Calculated properties

- rhombohedral sodium azide, at a pressure of 7.5 GPa: r2SCAN unit-cell parameter a 3.287 Å, c-axis lattice parameter 15.21 Å, mass per unit volume 2.277 g/cc, ⟨d$_{NN}$⟩ 1.464 Å, d$_{min}$(N–first shell) 1.173 Å, d$_{max}$ from N to its first coordination shell 1.173 Å [measured: NaN3 (F5_1 type, R-3m) at ambient pressure: a = 3.64, c = 15.2 Å; NaN3 (hexagonal, R-3m) at ambient pressure: density 1.846 g/cm³ (293 K)]
- WMoCSi (Pmm2): r2SCAN unit-cell parameter a 2.925 Å, b-axis lattice constant 3.064 Å, c-axis lattice parameter 5.748 Å, mass per unit volume 10.31 g/cc, ⟨d$_{NN}$⟩ 2.284 Å